Computed values

crystal & system & theory & remark & ⁹³Nb isotropic hyperfine coupling constant [MHz] \\
\hline
monoclinic ZrO$_{2}$ & complex of fluorine substituting for oxygen and niobium substituting for zirconium, charge +1, spin 1/2, on the O site with 3 Zr at a mean 2.09 Å, about C1 symmetry, nucleus: Nb with 6 O at 1.99 to 2.22 Å and 1 F at 2.23 Å, part of the defect and with the most spin & PBEsol on HSE06 geometries & transition-metal guests' couplings missed their lab check; much of the isotropic part may be the PAW potential's error; the PAW potential put a test molecule's isotropic part far off; the orbital term is left out, and may be large & -156 \\